First-principles data

crystal, space group, case, functional, remark, result
bixbyite indium oxide, Ia3̄, "substitutional yttrium on the indium site (YIn), In(C2) site, q = +2, without phonon-carrier scattering, n_def = 1e20 cm⁻³", r2SCAN + T-matrix and Boltzmann transport, this method missed its lab check on dopants that give free carriers; the defect's scattering is probably a little low, mean phonon-defect scattering rate from the force-constant change alone (0.5 THz) 0.10 ns⁻¹; mean phonon-defect scattering rate from the force-constant change alone (1 THz) 1.6 ns⁻¹; mean phonon-defect scattering rate from the force-constant change alone (1.5 THz) 8.7 ns⁻¹; mean phonon-defect scattering rate from the force-constant change alone (2 THz) 32 ns⁻¹; mean phonon-defect scattering rate from the force-constant change alone (3 THz) 78 ns⁻¹; mean phonon-defect scattering rate from the force-constant change alone (4 THz) 79 ns⁻¹
an N dangling bond (backed by two Si) near the interface of Si3N4 on Si(001), -, "3.0 Å into the amorphous Si3N4 from interface 1, total charge +1, reaction: N-H + H on an anion → bare N + H2", r2SCAN, "one path at one site in one model; more than one step, with one saddle converged; only H's modes are counted; not checked against measurements", zero-point correction to the forward barrier (with hydrogen) -0.336 eV; zero-point correction to the forward barrier (with deuterium) -0.237 eV; zero-point correction to the reverse barrier (with hydrogen) -0.136 eV; zero-point correction to the reverse barrier (with deuterium) -0.096 eV; zero-point correction to the reaction energy (with hydrogen) -0.200 eV; zero-point correction to the reaction energy (with deuterium) -0.142 eV
the gas-phase protolysis Ru(OH)F4 + H2O → Ru(OH)2F3 + HF, -, -, ωB97X-D3(BJ), -, Ru-O distance (new bond in the first product) 1.79 Å; Ru-O Mayer bond order (new bond in the first product) 1.15; Hirshfeld charge on the Ru in the first product 0.90 e; H-F distance (new bond in the second product) 0.93 Å; H-F Mayer bond order (new bond in the second product) 0.97
"SiH₂Cl₂(ads) → SiHCl₂(ads) + H(ads) on C54 TiSi₂(111) (Si termination, C₆H₆ precoverage 1.7 nm⁻²)", -, slab cell with a surface area of 1.82 nm², rev-vdW-DF2, this method missed its lab check on clean surfaces' barriers, reverse activation barrier from the separately adsorbed products 0.58 eV; energy of the transition state relative to the gas-phase reactant -0.63 eV
amorphous 2:1:3 indium-gallium-zinc oxide, -, "In atom (bonded to 5 O; 2.51 Å from the defect) (the higher in coupling of 2 such) at interstitial H (charge -1; as H on metal; nearest metals In at 1.9 Å, In at 2.5 Å, In at 2.5 Å, Zn at 2.5 Å and Ga at 2.7 Å)", r2SCAN, "such values missed their lab check, which had only other elements; a learned potential made the glass; usually not the lowest form at this charge", quadrupole coupling C_Q of ¹¹⁵In 175 MHz; field-gradient asymmetry η 0.63
"the aqueous conversion of [Cr(C6H4O2)2(H2O)2]⁻ (octahedral, quartet, ligand bound by 4 phenolic O) to [Cr(C6H4O2)(C6H5O2)(OH)(H2O)2]⁻ (octahedral, quartet, ligand bound by 3 phenolic O, protonated at phenolic O)", -, "balanced by liquid water; ligand, in any protonation state: catecholate", LC-ωPBE-D3(BJ)/SMD//B3LYP-D4 with no outer waters, not checked against measurements, standard Gibbs energy change at 25 °C 34.4 kJ/mol
monoclinic zirconia, P2₁/c, "lanthanum–tantalum complex (LaZr–TaZr), charge -1, spin 1/2, about C1 symmetry, nucleus: Zr with 7 O at 2.02 to 2.29 Å, 3.96 Å from the atom with the most spin", PBEsol on HSE06 geometries, hardly checked against measurements for such a metal; the isotropic part lacks core polarization, axial ⁹¹Zr hyperfine coupling b (A∥ = a + 2b) 1.61 MHz
amorphous In-Zn oxide (In:Zn = 2:1), -, "Zn atom (bonded to 4 O at 1.94 to 2.01 Å), defect-free, quenched sample 6", r2SCAN with semicore states, such values missed their lab check; a learned potential made the glass, quadrupole coupling C_Q of ⁶⁷Zn -8.8 MHz
non-crystalline Ga-Zn oxide of metal composition Ga:Zn = 1:2, -, "O atom (bonded to 1 Ga and 2 Zn at 1.83 to 1.96 Å) (the higher in coupling of 2 such), pristine, quenched model 7", r2SCAN with semicore states, such values missed their lab check; a learned potential made the glass, quadrupole coupling C_Q of ¹⁷O 4.77 MHz
diamond-cubic Ge, Fd-3m, "C on Ge's site next to S on Ge's site, at the measured lattice, charge 0", r2SCAN, such values missed their lab check; one k-point can split like atoms by about 0.3 eV, initial-state Ge 2p binding-energy shift from the perfect crystal (mean over 3 atoms 2.7 Å from the defect's centre) -0.07 eV; initial-state Ge 2p binding-energy shift from the perfect crystal (mean over 3 atoms 3.3 Å from the defect's centre) 0.67 eV; initial-state Ge 2p binding-energy shift from the perfect crystal (mean over 2 atoms 4.0 Å from the defect's centre) 0.02 eV; initial-state Ge 2p binding-energy shift from the perfect crystal (mean over 3 atoms 4.9 Å from the defect's centre) -0.25 eV; initial-state Ge 2p binding-energy shift from the perfect crystal (mean over 3 atoms 5.3 Å from the defect's centre) 0.06 eV; initial-state Ge 2p binding-energy shift from the perfect crystal (mean over 2 atoms 5.6 Å from the defect's centre) -0.14 eV
"H/Si(100)-(2×1) (1 ML, one H per dimer atom)", -, "Cl atom (bonded to Mo; Cl-Mo 2.25 Å; one of 2 alike) of intact adsorbed MoOCl4, at a coverage of 0.85/nm²", PBEsol ΔSCF on r2SCAN+rVV10 geometries, "its lab check passed, but had no case like this; partly dissociated, with a bond stretched by over 18%; at best metastable, as a reacted form is lower; a bond of the surface opens; less sure, as electrons probably drifted into a level that the hole pulls down", "core-level Cl 2p3/2 binding energy (from the vacuum level of the adsorbate-free surface, calibrated to one measured line) 203.49 eV"
TiB2, P6/mmm, "Ga migration by the vacancy mechanism, on Ti's site, paired with a vacancy of Ti", PBEsol on r2SCAN geometries, not checked against measurements; may not be converged with the cell's size, solute-vacancy binding energy (positive if they attract) 0.18 eV
wurtzite cadmium selenide, P6₃mc, "iron interstitial (Feᵢ), each chemical potential set to the energy per atom of the pure element", r2SCAN+rVV10 with HSE06 band edges, a lower state may be missing; not checked against measurements, formation energy with Fermi level in mid gap 1.37 eV; most stable charge with Fermi level in mid gap 2 e
"SiCl(ads) on (Co,Si)-terminated CoSi(100) with O preadsorbed at 10.2 nm⁻²", -, slab cell with a surface area of 1.17 nm², r2SCAN+rVV10//rev-vdW-DF2, the same calculation in rev-vdW-DF2 missed its lab check on clean surfaces; the surface itself rearranges; the energy of spin polarization is rev-vdW-DF2's; the layer rearranges into a lower form than its reference; an adsorbed state may be short-lived; may include a further rebuilding of the surface; the slab's lower magnetic state isn't used, "formation energy (against SiH4(g), HCl(g) and H2(g)) -1.61 eV"
AlCl3 adsorbed on Al-terminated γ-TiAl(110) precovered with 8.8 CH3 per nm², -, slab cell with a surface area of 1.37 nm², rev-vdW-DF2, the surface itself rearranges; the layer rearranges into a lower form than its reference; the layer has a lower arrangement that the search missed; the search may have missed a lower arrangement of the layer; may include a further rebuilding of the surface; the layer is metastable, net Bader charge on the adsorbate -1.12 e; work function change on adsorption 0.44 eV; highest harmonic wavenumber of the adsorbate 431 cm-1
RuAl(110)/Pca2_1-Hf₀.₅Zr₀.₅O₂(001)/RuAl(110) heterostructure under short-circuit boundary conditions, -, "8 cation planes thick, ordered alloy, CsCl-type RuAl strained to fit the film, abrupt single-domain model, polarization counted from cubic fluorite, with 1 O removed for each outermost cation at its top interface, at the bottom electrode", RPBE on r2SCAN+rVV10 geometries, the same calculation in r2SCAN+rVV10 missed its lab check; a band edge may be pinned at the Fermi level; includes any change in the interface's bonding, change in the electron barrier on polarization switching (pointing away from the electrode minus toward it) -0.35 eV